lanthanum tungsten oxide (La2WO6) [P21/c], oxygen-site chlorine (site 2 of 3), with 8.33% chlorine by AM05 → M_tot per cell 1 μB
Ba2CoSi2O7 [C2/c], neutral Ba vacancy, 24-atom cell by r²SCAN → M_tot per cell 8 μB, maximum local spin moment 2.947 μB
Mg3Cd3Se4Te2 [P3m1], As substituting for Te (next to 4 Cd), 1 in 8 by r²SCAN+D3(BJ) (remark: doubtful: the moment doesn't fit the electron count, so bands are partly filled on this k-mesh) → M_tot per cell 0.556 μB, maximum local spin moment 0.167 μB
LiH3N3C3O3Cl [R3m], neutral vacancy on the hydrogen sublattice, cell size N_atoms = 28 by r²SCAN → M_tot per cell 1 μB, maximum local spin moment 0.436 μB
M-type LuTaO4 [C2/c], Nb substituting for Lu, 1 in 4 by PBEsol+SOC → M_tot per cell 1.989 μB, maximum local spin moment 1.336 μB, largest single-atom μ_orb (magnitude) 0.071 μB
moissanite-6H (SiC), silicon-site molybdenum (site 3 of 3), on 1 of 24 sublattice sites by optB88-vdW → M_tot per cell 1.998 μB, maximum local spin moment 1.451 μB
Rb5NaO2Te [P4/mmm], tellurium-site chlorine, on 1 of 4 sublattice sites by MS0 (remark: doubtful: the moment doesn't fit the electron count, so bands are partly filled on this k-mesh) → M_tot per cell 0.750 μB, maximum local spin moment 0.010 μB
Al3BP2As2 [Pmm2], neutral vacancy on the boron sublattice, cell size N_atoms = 72 by r²SCAN (remark: doubtful) → M_tot per cell 0.197 μB, maximum local spin moment 0.020 μB
M-YTaO4, tantalum-site lanthanum, on 1 of 8 sublattice sites by r²SCAN → M_tot per cell 2 μB, maximum local spin moment 0.581 μB
W-Mo-Cr compound WMo2Cr [F-43m], chromium-site copper, on 1 of 8 sublattice sites by SCAN+rVV10 (remark: doubtful: the moment doesn't fit the electron count, so bands are partly filled on this k-mesh) → M_tot per cell 1.104 μB, maximum local spin moment 0.555 μB
InAlPSb [Pmm2], Cd substituting for In (site 3 of 3), 1 in 6 by GGA-PBEsol (remark: doubtful) → M_tot per cell 0.128 μB, maximum local spin moment 0.021 μB
barium nickel oxide (Ba3NiO4) [R-3c], nickel-site tungsten, on 1 of 4 sublattice sites by GGA-PBEsol (remark: doubtful) → M_tot per cell 4 μB
ordered In0.5Ga0.5Se [Pmma], indium-site cadmium, on 1 of 8 sublattice sites by r²SCAN+D3(BJ) (remark: doubtful: the moment doesn't fit the electron count, so bands are partly filled on this k-mesh) → M_tot per cell 0.778 μB, maximum local spin moment 0.064 μB
ordered Ga0.75Al0.25N [Pmm2], neutral vacancy on the gallium sublattice (site 1 of 2), cell size N_atoms = 32 by GGA-PBEsol → M_tot per cell 3 μB, maximum local spin moment 0.512 μB
magnesium oxide (MgO), magnesium-site vanadium, on 1 of 27 sublattice sites by GGA-PBEsol → M_tot per cell 3 μB, maximum local spin moment 2.281 μB
KMg4Sb3 [P4/mmm], Cu substituting for Mg, 1 in 16 by GGA-PBEsol (remark: doubtful) → M_tot per cell 0.250 μB, maximum local spin moment 0.038 μB
tungsten nitride (WN2) [Fd-3m], tungsten-site vanadium, with 25% vanadium by BLYP (remark: doubtful) → M_tot per cell 0.000 μB, maximum local spin moment 0.000 μB
Ag2ZnCl4 [I-4], Se substituting for Cl, 12.5% Se by B1WC → M_tot per cell 1 μB
cesium magnesium cadmium arsenide (CsMg3CdAs3) [Pmm2], neutral antisite arsenic on the magnesium sublattice (site 1 of 3), cell size N_atoms = 32 by PBEsol+D3 (remark: doubtful: the moment doesn't fit the electron count, so bands are partly filled on this k-mesh) → M_tot per cell 0.774 μB, maximum local spin moment 0.274 μB
Ir-Rh-Co-Al compound IrRhCoAl3 [Pmm2], neutral vacancy on the iridium sublattice (next to 8 Al, 2 Co and 4 Ir), cell size N_atoms = 48 by r²SCAN (remark: doubtful) → M_tot per cell 2.697 μB
orthorhombic SrHfO3 [Pnma], strontium-site potassium, on 1 of 8 sublattice sites by r²SCAN → M_tot per cell 1 μB, maximum local spin moment 0.077 μB
CaMnF6 [Fm-3m], Na substituting for Ca, 1 in 4 by GGA-PBEsol → M_tot per cell 11 μB, maximum local spin moment 2.669 μB
2H-WSe2, tungsten-site cobalt, on 1 of 8 sublattice sites by DD-RSH-CAM → M_tot per cell 1 μB, maximum local spin moment 2.452 μB
Cs2Li3GaO4 [Ibam], Ni substituting for Li (site 2 of 2), 1 in 12 by r²SCAN+rVV10 → M_tot per cell 1 μB, maximum local spin moment 0.935 μB
AgInTe2 [I-42d], Hf substituting for Ag, 1 in 10 by r²SCAN (remark: doubtful: the moment doesn't fit the electron count, so bands are partly filled on this k-mesh) → M_tot per cell 2.245 μB, maximum local spin moment 0.796 μB
InGaAl3P5 [Cm], neutral P vacancy (site 4 of 5), 30-atom cell by GGA-PBEsol (remark: doubtful: the moment doesn't fit the electron count, so bands are partly filled on this k-mesh) → M_tot per cell 0.876 μB, maximum local spin moment 0.053 μB
Mn4AlC2As [P-6m2], arsenic-site zinc, on 1 of 4 sublattice sites by HSE06 (remark: doubtful) → M_tot per cell 49.52 μB
Ga4Al3N5P2 [Cm], neutral vacancy on the gallium sublattice (site 2 of 4), cell size N_atoms = 28 by r²SCAN (remark: doubtful: the moment doesn't fit the electron count, so bands are partly filled on this k-mesh) → M_tot per cell 2.375 μB, maximum local spin moment 0.574 μB
orthorhombic GeS [Pnma], germanium-site niobium, on 1 of 16 sublattice sites by r²SCAN+rVV10 → M_tot per cell 3 μB, maximum local spin moment 1.693 μB
ordered In0.25Ga0.25Al0.5N [P-42c], nitrogen-site carbon, on 1 of 16 sublattice sites by GGA-PBEsol (remark: doubtful) → M_tot per cell 0.333 μB, maximum local spin moment 0.116 μB
tetragonal ZnV2O4, vanadium-site magnesium, on 1 of 8 sublattice sites by HSE06 → M_tot per cell 1 μB, maximum local spin moment 1.596 μB
InAl2BAs4 [R3m], neutral As-on-Al antisite (site 2 of 2), 32-atom cell by r²SCAN (remark: doubtful) → M_tot per cell 0.222 μB, maximum local spin moment 0.043 μB